crystal & symmetry & functional & formation energy [eV per atom] & observed \\
\hline
tetragonal Ba$_3$Mg$_4$Ga$_4$ & I4/mmm & r2SCAN & -0.4 & - \\
orthorhombic Ga$_5$As$_2$PS$_3$ & Pmm2 & r2SCAN & -0.6 & - \\
orthorhombic SnSe & Pnma & HSE06+D3 & -0.5 & formation enthalpy = -21.7 kcal/mol (298 K, hot-zone calorimetry) \\
CsPbAs & Imm2 & r2SCAN+rVV10 & -0.4 & - \\